Relaxed structures from a DFT study of these cases:
- an O vacancy with added NH near the interface of amorphous HfO2 on amorphous SiO2
- an O vacancy near the interface of amorphous HfO2 on amorphous SiO2

They can include metastable forms and reference structures, such as a clean host or a free molecule. Learned potentials proposed many of the starting structures, and made any amorphous part.

A periodic cell (HHf40NO149Si35, charge +6), relaxed in r2SCAN:
226
Lattice="11 0 0 0 11 0 0 0 24.3671" pbc="T T T"
Si 7.946 2.349 0.151
O 6.993 3.722 0.246
Hf 3.135 10.72 0.2
O 0.578 8.633 0.323
O 1.136 3.247 0.501
Hf 4.295 7.593 0.791
O 6.975 1.204 0.888
O 9.265 2.802 1.027
Hf 10.656 4.704 0.987
O 8.814 5.776 1.043
Hf 10.698 10.242 1.148
O 6.21 8.052 1.222
O 1.472 0.227 1.347
O 8.957 8.67 1.321
Hf 7.18 9.985 1.42
O 3.834 0.808 1.871
O 9.051 0.142 1.987
Hf 2.165 2.139 1.962
O 3.188 9.147 1.966
O 4.164 3.268 2.254
O 0.595 5.977 2.261
Hf 5.63 1.87 2.435
O 3.433 6.635 2.404
Hf 7.798 4.871 2.517
O 5.685 10.632 2.81
O 7.36 2.924 2.926
O 0.2 9.043 2.868
O 0.255 1.748 3.021
Hf 9.232 1.895 3.03
O 9.721 4.206 3.106
Hf 1.726 7.653 3.13
O 1.783 3.71 3.288
O 5.886 5.346 3.278
Hf 9.343 8.27 3.326
O 7.598 9.231 3.317
Hf 3.808 4.881 3.424
Hf 3.649 10.437 3.48
O 8.198 6.54 3.734
O 2.717 1.151 4.131
Hf 0.291 5.055 4.239
O 8.2 0.611 4.392
O 5.545 1.513 4.402
O 10.898 7.118 4.446
O 2.173 5.979 4.561
O 2.801 8.733 4.563
Hf 6.601 10.266 4.704
Hf 1.064 2.072 4.909
Hf 6.551 6.307 5.01
O 9.833 2.337 5.2
O 3.865 3.688 5.174
O 6.007 8.322 5.277
O 9.321 9.08 5.308
O 4.547 10.405 5.373
O 0.287 0.202 5.474
O 4.505 6.259 5.472
O 7.212 4.569 5.673
O 1.203 3.892 5.777
Hf 4.317 1.81 5.898
O 9.918 5.278 5.874
Hf 9.27 0.285 6.045
Hf 4.161 8.327 6.104
Hf 9.972 7.403 6.216
Hf 8.812 3.678 6.374
Hf 2.881 5.119 6.394
O 7.322 10.547 6.601
O 2.233 1.511 6.728
O 7.979 7.009 6.758
O 5.959 2.385 7.108
O 0.417 8.448 7.08
Hf 1.238 10.599 7.123
O 8.476 1.667 7.494
O 2.719 9.281 7.494
O 1.192 5.791 7.59
O 3.452 6.84 7.659
O 4.462 0.621 7.829
O 3.708 3.725 7.764
O 10.397 10.781 7.84
O 10.193 3.457 7.95
Hf 6.666 0.603 8.137
O 5.076 8.843 8.064
O 7.799 4.209 8.381
O 5.764 5.685 8.45
Hf 7.789 6.259 8.517
Hf 1.635 7.602 8.461
Hf 5.67 3.635 8.628
Hf 2.718 2.191 8.77
O 2.017 0.266 9.014
Hf 0.246 4.719 9.047
O 9.763 6.445 8.997
Hf 3.83 10.192 9.11
Hf 8.932 2.617 9.347
Hf 4.899 7.303 9.292
O 8.152 10.485 9.288
O 6.91 2.179 9.699
O 1.488 3.351 9.683
O 6.973 7.679 9.673
O 0.366 8.8 9.743
Hf 10.099 10.432 9.778
O 5.78 10.762 9.849
O 4.384 2.424 9.903
O 3.034 8.128 9.971
O 1.116 6.29 10.219
O 10.19 1.334 10.304
O 9.947 3.958 10.54
O 4.059 5.783 10.792
Hf 10.262 7.351 10.818
Hf 7.188 9.421 10.819
O 5.725 4.458 10.946
O 5.136 8.552 11.129
O 9.204 9.077 11.091
O 3.788 10.767 11.193
Hf 5.411 1.361 11.312
N 4.929 5.093 11.581
O 8.745 6.448 11.748
Hf 2.422 6.931 11.747
O 7.247 0.232 11.947
Hf 10.874 2.734 11.985
Si 4.224 9.511 12.101
O 1.611 1.88 12.178
O 0.515 7.229 12.475
O 6.779 2.504 12.632
O 2.896 8.739 12.733
O 4.186 1.756 12.769
O 9.366 1.765 12.816
O 7.16 8.268 12.821
Si 7.872 1.291 13.064
Si 8.219 7.019 13.157
Si 2.678 1.513 13.331
H 6.387 3.067 13.318
O 0.346 4.055 13.335
O 5.193 9.886 13.339
O 3.068 6.187 13.39
O 2.306 10.955 13.664
O 9.433 7.765 13.932
O 7.468 5.952 14.083
Si 0.003 7.468 14.065
Si 6.119 8.731 14.072
Si 2.239 9.473 14.19
O 5.199 7.452 14.326
O 0.802 8.813 14.437
O 7.53 0.833 14.533
Si 4.14 6.228 14.622
O 4.815 4.763 14.711
O 2.538 2.251 14.753
O 9.291 4.29 14.785
Si 10.891 4.557 14.808
O 0.281 6.151 14.909
O 7.079 9.35 15.189
Si 8.005 5.058 15.357
O 3.179 9.163 15.421
Si 7.722 10.772 15.739
O 6.923 3.971 15.846
O 4.797 2.423 16.054
O 0.457 3.846 16.108
Si 5.316 3.946 16.054
O 3.48 6.531 16.056
Si 3.253 1.957 16.198
O 9.264 10.784 16.192
O 8.426 6.078 16.519
O 3.129 0.416 16.608
O 0.294 1.291 16.891
Si 3.382 9.869 16.888
O 6.873 0.231 17.008
Si 0.843 2.79 17.274
O 2.452 2.787 17.32
O 4.888 9.632 17.323
O 4.721 4.661 17.378
Si 9.971 0.541 17.464
Si 4.208 6.201 17.481
O 5.578 7.039 17.638
O 2.47 9.177 18.007
Si 8.836 5.828 18.069
Si 6.16 10.25 18.064
O 9.086 1.7 18.202
O 8.833 4.256 18.369
O 10.227 6.583 18.36
O 7.081 8.981 18.478
O 3.183 6.636 18.638
O 10.227 10.428 18.6
O 0.2 3.194 18.7
Si 6.546 7.493 18.849
Si 9.616 3.013 19.01
O 7.753 6.479 19.043
Si 2.556 8.047 19.174
O 5.806 0.11 19.37
O 1.075 7.839 19.671
Si 10.599 7.264 19.776
Si 9.695 10.12 20.098
O 5.803 7.431 20.27
O 9.668 8.513 20.251
O 8.235 10.732 20.447
O 3.45 8.52 20.465
Si 6.784 0.421 20.609
O 9.373 2.898 20.615
O 6.918 2.015 20.797
O 10.505 6.101 20.923
O 10.745 10.839 21.119
Si 4.55 7.61 21.237
Si 8.082 2.815 21.569
O 3.87 6.21 21.68
O 6.029 10.837 21.922
O 7.589 4.279 22.057
O 1.043 7.5 22.412
Si 0.303 0.34 22.52
O 0.885 1.866 22.497
Si 10.706 6.528 22.461
O 5.2 8.359 22.565
O 2.493 4.074 22.717
O 5.063 4.144 22.85
Si 3.754 5.107 22.861
O 1.616 10.306 22.901
O 8.341 2.023 22.997
O 9.418 7.355 22.966
Si 5.955 9.718 23.035
Si 6.547 4.605 23.245
Si 1.867 2.768 23.413
Si 1.488 8.67 23.382
O 10.919 5.339 23.551
O 6.618 6.14 23.673
O 7.408 9.39 23.717
O 10.324 0.089 23.763
O 3.036 8.656 23.88
O 2.945 1.743 24.107
O 3.751 5.936 24.254
Hf 8.022 7.405 24.261
O 5.136 10.261 24.361

A periodic cell (HHf40NO149Si35, charge +6), relaxed in r2SCAN:
226
Lattice="11 0 0 0 11 0 0 0 24.3671" pbc="T T T"
Si 7.945 2.348 0.152
Hf 3.12 10.735 0.204
O 6.995 3.724 0.258
O 0.543 8.645 0.289
O 1.126 3.256 0.489
Hf 4.285 7.617 0.782
O 6.974 1.203 0.884
O 9.267 2.8 1.019
Hf 10.658 4.722 0.985
O 8.812 5.785 1.033
Hf 10.686 10.248 1.129
O 6.205 8.064 1.211
O 1.449 0.245 1.327
O 8.953 8.675 1.308
Hf 7.179 9.99 1.417
O 3.816 0.815 1.877
O 9.051 0.15 1.984
Hf 2.153 2.153 1.952
O 3.178 9.167 1.975
O 4.16 3.278 2.204
O 0.591 5.994 2.256
Hf 5.618 1.879 2.414
O 3.432 6.656 2.397
Hf 7.79 4.877 2.505
O 5.68 10.627 2.799
O 7.358 2.929 2.922
O 0.204 9.047 2.85
O 0.257 1.772 3.02
Hf 9.224 1.903 3.025
O 9.72 4.212 3.095
O 1.797 3.745 3.245
Hf 1.748 7.681 3.152
O 5.879 5.354 3.268
Hf 9.353 8.266 3.313
O 7.608 9.233 3.304
Hf 3.789 4.874 3.382
Hf 3.655 10.449 3.502
O 8.201 6.54 3.724
O 2.709 1.163 4.146
Hf 0.296 5.065 4.222
O 8.19 0.616 4.388
O 5.501 1.527 4.365
O 10.905 7.122 4.446
O 2.188 5.986 4.56
O 2.822 8.749 4.576
Hf 6.601 10.267 4.684
Hf 1.041 2.061 4.914
Hf 6.541 6.32 4.995
O 3.872 3.714 5.127
O 9.826 2.328 5.192
O 6.011 8.334 5.255
O 9.33 9.077 5.29
O 4.562 10.432 5.399
O 0.288 0.191 5.472
O 4.522 6.28 5.526
O 1.207 3.89 5.746
O 7.195 4.587 5.685
Hf 4.288 1.834 5.885
O 9.909 5.274 5.856
Hf 9.276 0.261 6.028
Hf 9.963 7.399 6.212
Hf 4.196 8.339 6.164
Hf 8.803 3.681 6.356
Hf 2.887 5.13 6.377
O 7.341 10.498 6.579
O 2.212 1.508 6.739
O 7.965 7.018 6.761
O 6.011 2.338 7.012
O 0.403 8.444 7.077
Hf 1.239 10.609 7.136
O 8.477 1.63 7.483
O 2.713 9.292 7.469
O 1.183 5.794 7.553
O 3.735 3.632 7.669
O 3.448 6.821 7.699
O 10.388 10.777 7.84
O 4.445 0.687 7.887
O 10.198 3.438 7.925
Hf 6.665 0.553 8.086
O 5.064 8.838 8.089
O 7.809 4.178 8.347
Hf 5.677 3.569 8.523
O 5.76 5.592 8.543
Hf 7.758 6.245 8.511
Hf 1.629 7.612 8.456
Hf 2.751 2.154 8.777
O 2.019 0.254 9.032
Hf 0.262 4.721 9.011
O 9.726 6.397 9.004
Hf 3.837 10.128 9.13
Hf 8.949 2.593 9.304
O 8.133 10.447 9.262
Hf 4.824 7.182 9.418
O 1.494 3.336 9.629
O 6.896 2.161 9.659
O 6.941 7.618 9.717
O 0.312 8.779 9.721
Hf 10.074 10.404 9.772
O 5.785 10.777 9.828
O 2.971 8.283 9.944
O 4.418 2.563 9.958
O 1.102 6.303 10.177
O 10.18 1.313 10.304
O 9.95 3.945 10.518
O 3.978 5.975 10.743
Hf 10.259 7.323 10.817
Hf 7.174 9.388 10.793
O 5.115 8.653 11.12
O 9.181 9.052 11.094
Hf 5.475 1.359 11.206
O 3.827 10.886 11.253
Hf 2.523 6.886 11.674
O 8.715 6.435 11.775
O 7.228 0.186 11.937
Hf 10.832 2.736 11.955
Si 4.225 9.579 12.125
O 1.614 1.89 12.157
N 6.666 4.483 12.398
O 5.618 4.787 12.401
O 0.493 7.158 12.449
O 6.64 2.469 12.512
O 2.903 8.777 12.711
O 9.272 1.854 12.761
O 7.127 8.261 12.841
O 4.157 1.742 12.947
Si 7.777 1.358 13.001
Si 8.223 7.051 13.175
Si 2.524 1.475 13.392
O 0.296 3.981 13.374
O 5.172 9.918 13.391
O 3.038 6.288 13.466
H 4.642 2.148 13.688
O 2.179 10.934 13.691
O 9.439 7.767 13.949
Si 0.009 7.408 14.023
O 7.481 5.958 14.11
Si 6.119 8.771 14.1
Si 2.217 9.423 14.166
O 5.215 7.496 14.427
O 0.804 8.742 14.431
O 7.479 0.908 14.495
Si 4.084 6.33 14.693
O 2.454 2.234 14.798
Si 10.864 4.52 14.84
O 4.765 4.85 14.757
O 9.261 4.26 14.862
O 0.249 6.108 14.906
O 7.121 9.409 15.168
Si 7.998 5.07 15.414
O 3.159 9.181 15.41
Si 7.729 10.852 15.694
O 6.878 4.024 15.9
O 4.742 2.472 15.957
O 0.457 3.841 16.147
Si 5.276 3.997 16.071
O 3.451 6.589 16.146
O 9.276 10.882 16.135
Si 3.221 1.963 16.233
O 8.409 6.12 16.548
O 3.165 0.423 16.63
O 0.322 1.295 16.943
Si 3.413 9.863 16.875
O 6.897 0.269 16.994
O 4.942 9.629 17.229
Si 0.842 2.801 17.324
O 2.456 2.796 17.368
O 4.662 4.656 17.41
Si 9.961 0.57 17.456
Si 4.183 6.208 17.553
O 5.564 7.021 17.712
O 2.548 9.183 18.034
Si 6.183 10.256 18.021
Si 8.839 5.864 18.094
O 9.085 1.737 18.191
O 8.844 4.289 18.372
O 10.229 6.623 18.363
O 7.099 8.986 18.448
O 10.167 10.43 18.575
O 0.197 3.211 18.745
O 3.168 6.633 18.721
Si 6.557 7.518 18.884
Si 9.604 3.037 19.023
O 7.759 6.498 19.085
Si 2.563 8.069 19.219
O 5.791 0.098 19.331
O 1.06 7.915 19.666
Si 10.599 7.301 19.781
Si 9.668 10.139 20.089
O 5.828 7.521 20.313
O 9.651 8.534 20.261
O 8.207 10.742 20.441
O 3.441 8.527 20.523
Si 6.746 0.408 20.592
O 9.329 2.902 20.617
O 6.872 2.001 20.801
O 10.517 6.122 20.911
O 10.725 10.874 21.092
Si 4.557 7.617 21.273
Si 8.037 2.806 21.569
O 3.908 6.192 21.67
O 5.981 10.794 21.886
O 7.548 4.272 22.052
O 1.047 7.508 22.399
Si 0.287 0.355 22.503
O 0.875 1.879 22.483
Si 10.708 6.539 22.456
O 5.183 8.338 22.628
O 2.482 4.084 22.707
O 5.044 4.132 22.895
Si 3.746 5.109 22.868
O 1.599 10.32 22.877
O 8.312 2.019 22.992
O 9.41 7.356 22.952
Si 5.94 9.719 23.043
Si 6.531 4.602 23.262
Si 1.857 2.776 23.404
Si 1.473 8.689 23.365
O 10.921 5.35 23.544
O 10.306 0.102 23.744
O 6.612 6.137 23.68
O 7.402 9.405 23.707
O 3.013 8.682 23.885
O 2.936 1.752 24.096
O 3.726 5.96 24.246
Hf 8.017 7.412 24.252
O 5.125 10.281 24.36

A periodic cell (HHf40NO149Si35, charge +4, net moment 2 μB), relaxed in r2SCAN:
226
Lattice="11 0 0 0 11 0 0 0 24.3671" pbc="T T T"
Hf 7.949 7.334 0.049
Si 7.925 2.339 0.133
O 6.894 3.615 0.109
Hf 3.125 10.744 0.211
O 0.6 8.646 0.411
O 1.089 3.272 0.549
Hf 4.257 7.619 0.822
O 6.973 1.183 0.888
O 9.243 2.788 1.02
Hf 10.544 4.685 1.091
O 6.177 8.044 1.238
Hf 10.691 10.264 1.195
O 1.456 0.259 1.33
O 8.674 5.752 1.302
O 8.946 8.677 1.383
Hf 7.182 10.021 1.435
O 3.819 0.858 1.862
O 3.196 9.213 1.942
O 9.026 0.143 1.998
Hf 2.132 2.159 2.001
O 4.153 3.34 2.309
O 0.551 5.975 2.301
Hf 5.607 1.916 2.427
O 3.384 6.68 2.411
O 5.664 10.667 2.8
O 7.33 2.956 2.878
O 0.197 9.113 2.925
O 0.217 1.692 3.016
Hf 9.218 1.904 3.037
Hf 7.791 4.927 2.965
O 9.756 4.159 3.205
Hf 1.682 7.685 3.176
O 1.686 3.669 3.348
O 7.567 9.286 3.335
O 5.861 5.509 3.392
Hf 9.327 8.355 3.405
Hf 3.88 4.975 3.484
Hf 3.639 10.477 3.49
O 8.222 6.714 4.019
O 2.68 1.172 4.103
Hf 0.326 5.083 4.29
O 8.191 0.661 4.399
O 5.512 1.55 4.393
O 10.914 7.167 4.484
O 2.808 8.77 4.542
O 2.197 6.004 4.576
Hf 6.577 10.334 4.709
Hf 1.049 2.1 4.922
O 9.867 2.321 5.231
O 3.878 3.74 5.184
O 7.446 4.519 5.218
Hf 6.556 6.391 5.304
O 6.016 8.378 5.319
O 9.283 9.129 5.372
O 4.529 10.459 5.386
O 0.298 0.206 5.486
O 4.508 6.308 5.526
O 1.225 3.91 5.816
Hf 4.316 1.871 5.937
O 9.973 5.296 5.904
Hf 9.273 0.294 6.066
Hf 9.897 7.389 6.249
Hf 4.144 8.399 6.155
Hf 8.845 3.691 6.353
Hf 2.875 5.155 6.439
O 7.303 10.591 6.584
O 2.229 1.551 6.735
O 7.951 6.875 6.895
O 5.947 2.457 7.091
O 0.343 8.435 7.095
Hf 1.243 10.687 7.161
O 8.481 1.677 7.489
O 2.675 9.345 7.455
O 1.203 5.791 7.609
O 3.392 6.917 7.626
O 3.687 3.742 7.765
O 4.442 0.703 7.867
O 10.389 10.832 7.851
O 10.211 3.486 7.97
Hf 6.631 0.64 8.118
O 5.743 5.745 8.129
O 5.032 8.896 8.057
O 7.775 4.165 8.154
Hf 1.596 7.652 8.453
Hf 5.653 3.742 8.645
Hf 2.765 2.217 8.829
Hf 7.787 6.149 8.773
O 9.786 6.448 9.025
O 2.04 0.314 9.055
Hf 0.281 4.734 9.075
Hf 3.834 10.168 9.161
O 8.108 10.434 9.23
Hf 8.893 2.687 9.332
Hf 4.835 7.202 9.295
O 6.902 2.135 9.652
O 1.483 3.336 9.735
O 6.894 7.651 9.693
O 0.329 8.866 9.726
Hf 10.027 10.451 9.773
O 5.77 10.797 9.831
O 2.978 8.324 9.907
O 4.408 2.578 9.974
O 1.117 6.354 10.182
O 10.099 1.361 10.3
N 6.781 4.786 10.426
O 9.937 3.984 10.55
O 3.917 5.939 10.502
Hf 10.319 7.399 10.838
Hf 7.155 9.407 10.785
O 5.1 8.639 11.111
O 9.177 9.086 11.087
Hf 5.521 1.425 11.251
O 3.845 10.892 11.299
O 6.399 5.069 11.541
Hf 2.596 6.867 11.602
O 8.797 6.457 11.725
O 7.246 0.135 11.946
Hf 10.78 2.72 11.981
Si 4.246 9.572 12.137
O 1.5 1.777 12.216
O 0.575 7.184 12.446
O 6.631 2.409 12.563
O 2.939 8.735 12.723
O 9.262 1.813 12.811
O 7.155 8.224 12.81
O 4.087 1.866 12.875
Si 7.747 1.325 13.028
Si 8.246 7.001 13.132
O 3.117 6.169 13.348
Si 2.52 1.46 13.393
O 0.327 3.981 13.368
O 5.201 9.863 13.41
H 4.516 2.491 13.486
O 2.315 10.901 13.73
O 9.474 7.757 13.887
Si 0.042 7.412 14.002
O 7.541 5.944 14.106
Si 6.143 8.685 14.071
Si 2.273 9.38 14.171
O 5.242 7.404 14.368
O 0.837 8.744 14.444
O 7.501 0.803 14.515
Si 4.152 6.195 14.582
O 4.8 4.711 14.689
O 2.464 2.209 14.811
Si 10.893 4.519 14.83
O 9.302 4.22 14.878
O 0.27 6.11 14.892
O 7.11 9.297 15.192
Si 8.023 5.043 15.382
O 3.2 9.114 15.428
Si 7.704 10.748 15.709
O 6.916 4.002 15.92
O 4.773 2.398 16.001
Si 5.312 3.926 16.034
O 3.486 6.49 16.026
O 0.511 3.85 16.138
Si 3.242 1.913 16.232
O 9.241 10.775 16.199
O 8.465 6.068 16.546
O 3.152 0.37 16.626
O 0.282 1.28 16.884
Si 3.362 9.811 16.893
O 6.834 0.164 16.989
Si 0.847 2.768 17.288
O 2.458 2.725 17.374
O 4.672 4.607 17.36
O 4.847 9.557 17.394
Si 9.96 0.524 17.459
Si 4.197 6.159 17.453
O 5.587 6.963 17.634
O 2.402 9.134 17.988
Si 8.85 5.808 18.094
Si 6.145 10.196 18.071
O 9.075 1.68 18.202
O 8.838 4.234 18.387
O 10.241 6.543 18.432
O 7.057 8.927 18.503
O 3.175 6.614 18.608
O 10.246 10.423 18.602
O 0.2 3.16 18.715
Si 6.527 7.433 18.86
Si 9.613 2.985 19.018
O 7.759 6.451 19.066
Si 2.545 8.015 19.163
O 5.813 0.078 19.37
O 1.1 7.759 19.741
Si 10.602 7.232 19.847
Si 9.718 10.121 20.104
O 5.766 7.339 20.27
O 9.702 8.518 20.276
O 3.472 8.537 20.41
O 8.246 10.71 20.424
Si 6.796 0.388 20.605
O 9.383 2.858 20.618
O 6.927 1.981 20.784
O 10.438 6.106 21.019
O 10.744 10.866 21.128
Si 4.523 7.609 21.232
Si 8.085 2.783 21.568
O 3.758 6.261 21.691
O 6.065 10.806 21.927
O 7.56 4.25 21.994
O 0.955 7.501 22.497
O 5.191 8.36 22.541
Si 0.272 0.344 22.555
O 0.836 1.878 22.552
Si 10.604 6.544 22.565
O 5.009 4.189 22.744
O 2.426 4.113 22.759
Si 3.701 5.139 22.865
O 1.583 10.306 22.925
O 8.371 1.995 22.985
Si 5.96 9.695 23.05
O 9.331 7.377 23.075
Si 6.507 4.571 23.183
Si 1.458 8.674 23.436
Si 1.815 2.798 23.464
O 10.777 5.341 23.649
O 6.629 6.096 23.638
O 10.286 0.049 23.778
O 7.388 9.351 23.762
O 3.022 8.661 23.869
O 2.92 1.78 24.113
O 3.759 5.95 24.264
O 5.115 10.268 24.342

A periodic cell (HHf40NO149Si35, charge +5, net moment 1 μB), relaxed in r2SCAN:
226
Lattice="11 0 0 0 11 0 0 0 24.3671" pbc="T T T"
Si 7.936 2.354 0.161
O 6.973 3.712 0.226
Hf 3.127 10.732 0.224
O 0.571 8.646 0.335
O 1.121 3.258 0.515
Hf 4.279 7.612 0.818
O 6.97 1.207 0.899
O 9.259 2.805 1.03
Hf 10.636 4.708 1.023
O 8.778 5.776 1.085
O 6.2 8.058 1.225
Hf 10.689 10.252 1.155
O 1.452 0.248 1.342
O 8.952 8.681 1.335
Hf 7.18 10.005 1.432
O 3.822 0.824 1.883
O 9.046 0.155 1.991
Hf 2.155 2.153 1.983
O 3.188 9.181 1.976
O 4.157 3.288 2.251
O 0.574 5.993 2.278
Hf 5.618 1.887 2.446
O 3.411 6.662 2.417
Hf 7.79 4.9 2.597
O 5.679 10.648 2.813
O 7.349 2.939 2.922
O 0.198 9.068 2.881
O 0.246 1.768 3.027
Hf 9.222 1.91 3.041
O 9.72 4.211 3.127
Hf 1.724 7.682 3.175
O 1.779 3.739 3.28
O 5.867 5.394 3.287
Hf 9.343 8.293 3.35
O 7.595 9.252 3.319
Hf 3.796 4.893 3.428
Hf 3.644 10.46 3.514
O 8.2 6.58 3.772
O 2.69 1.169 4.125
Hf 0.294 5.074 4.257
O 8.194 0.629 4.394
O 5.511 1.538 4.403
O 10.9 7.138 4.468
O 2.178 5.998 4.578
O 2.809 8.76 4.574
Hf 6.592 10.287 4.707
Hf 1.045 2.078 4.928
Hf 6.535 6.336 5.047
O 9.833 2.34 5.204
O 3.866 3.723 5.162
O 6.005 8.352 5.276
O 9.306 9.085 5.322
O 4.547 10.442 5.4
O 0.285 0.208 5.485
O 4.515 6.284 5.522
O 7.245 4.554 5.555
O 1.205 3.902 5.774
Hf 4.307 1.855 5.935
O 9.916 5.285 5.876
Hf 9.269 0.282 6.052
Hf 9.946 7.399 6.239
Hf 4.178 8.363 6.173
Hf 8.799 3.684 6.367
Hf 2.881 5.145 6.414
O 7.324 10.542 6.59
O 2.221 1.529 6.74
O 7.946 6.984 6.779
O 5.977 2.402 7.086
O 0.385 8.457 7.083
Hf 1.238 10.643 7.156
O 8.472 1.661 7.478
O 2.697 9.321 7.469
O 1.181 5.802 7.575
O 3.715 3.682 7.723
O 3.423 6.865 7.667
O 10.382 10.804 7.849
O 4.445 0.685 7.871
O 10.201 3.459 7.942
Hf 6.645 0.591 8.117
O 5.049 8.867 8.08
O 7.794 4.19 8.32
O 5.739 5.658 8.412
Hf 1.611 7.637 8.463
Hf 5.66 3.635 8.628
Hf 7.757 6.242 8.558
Hf 2.747 2.188 8.811
O 2.022 0.285 9.045
Hf 0.255 4.735 9.04
O 9.738 6.428 8.999
Hf 3.833 10.158 9.154
Hf 8.941 2.615 9.316
O 8.122 10.442 9.253
Hf 4.812 7.213 9.384
O 6.913 2.143 9.668
O 1.484 3.353 9.673
O 6.918 7.619 9.722
O 0.313 8.814 9.721
Hf 10.052 10.418 9.781
O 5.776 10.782 9.837
O 2.965 8.316 9.93
O 4.402 2.538 9.969
O 1.092 6.328 10.181
O 10.159 1.328 10.304
O 9.933 3.956 10.532
O 3.919 5.968 10.63
N 6.483 4.726 10.841
Hf 10.267 7.348 10.832
Hf 7.163 9.397 10.806
O 5.104 8.64 11.122
O 9.177 9.061 11.093
Hf 5.507 1.388 11.259
O 3.828 10.88 11.281
Hf 2.534 6.875 11.66
O 8.758 6.433 11.775
O 6.128 4.989 11.886
O 7.244 0.134 11.952
Hf 10.795 2.728 11.985
Si 4.228 9.57 12.137
O 1.548 1.834 12.188
O 6.64 2.423 12.53
O 0.516 7.177 12.452
O 2.916 8.749 12.726
O 9.267 1.814 12.789
O 7.138 8.239 12.828
O 4.115 1.804 12.915
Si 7.752 1.339 13.018
Si 8.227 7.02 13.175
Si 2.515 1.467 13.396
O 0.313 3.983 13.379
O 3.061 6.216 13.415
O 5.183 9.89 13.401
H 4.571 2.359 13.573
O 2.241 10.915 13.712
O 9.447 7.774 13.929
Si 0.012 7.416 14.022
O 7.502 5.959 14.129
Si 6.125 8.723 14.087
Si 2.242 9.4 14.178
O 5.214 7.448 14.382
O 0.819 8.741 14.448
O 7.491 0.848 14.51
Si 4.12 6.247 14.633
O 4.787 4.771 14.717
O 2.449 2.221 14.807
Si 10.868 4.521 14.841
O 9.274 4.232 14.863
O 0.246 6.111 14.903
O 7.102 9.348 15.189
Si 8.001 5.048 15.396
O 3.183 9.151 15.424
Si 7.711 10.795 15.706
O 6.898 4.004 15.927
O 4.752 2.432 15.98
Si 5.294 3.958 16.048
O 3.475 6.538 16.083
Si 3.227 1.94 16.233
O 0.471 3.85 16.153
O 9.252 10.821 16.178
O 3.154 0.399 16.632
O 8.445 6.073 16.552
O 0.293 1.289 16.916
Si 3.386 9.841 16.889
O 6.861 0.219 16.995
Si 0.839 2.785 17.31
O 4.891 9.593 17.33
O 2.451 2.762 17.371
O 4.667 4.629 17.384
Si 9.955 0.544 17.465
Si 4.197 6.182 17.498
O 5.585 6.988 17.67
O 2.468 9.163 18.012
Si 8.848 5.825 18.098
Si 6.166 10.229 18.053
O 9.079 1.701 18.216
O 8.84 4.256 18.41
O 10.242 6.574 18.393
O 7.083 8.96 18.479
O 10.207 10.421 18.594
O 0.201 3.179 18.739
O 3.182 6.627 18.663
Si 6.55 7.476 18.868
Si 9.613 3.004 19.038
O 7.77 6.479 19.078
Si 2.559 8.043 19.188
O 5.811 0.092 19.36
O 1.083 7.838 19.701
Si 10.606 7.263 19.805
Si 9.696 10.123 20.102
O 5.806 7.429 20.29
O 9.678 8.518 20.27
O 3.459 8.529 20.468
O 8.233 10.723 20.454
Si 6.779 0.406 20.605
O 9.371 2.873 20.639
O 6.912 2.001 20.795
O 10.498 6.106 20.957
O 10.747 10.858 21.112
Si 4.549 7.615 21.251
Si 8.07 2.798 21.58
O 3.852 6.224 21.693
O 6.021 10.826 21.917
O 7.573 4.266 22.045
O 1.034 7.504 22.435
Si 0.298 0.347 22.525
O 0.878 1.874 22.51
Si 10.692 6.54 22.496
O 5.193 8.364 22.578
O 2.479 4.09 22.738
O 5.049 4.157 22.843
Si 3.743 5.121 22.877
O 1.61 10.313 22.903
O 8.327 2.011 23.007
O 9.405 7.37 22.994
Si 5.949 9.723 23.047
Si 6.538 4.603 23.238
Si 1.855 2.779 23.433
Si 1.482 8.681 23.397
O 10.895 5.35 23.584
O 6.626 6.139 23.652
O 7.4 9.395 23.728
O 10.312 0.085 23.758
O 3.029 8.667 23.893
O 2.939 1.756 24.116
O 3.755 5.949 24.269
Hf 8.004 7.405 24.292
O 5.127 10.278 24.363
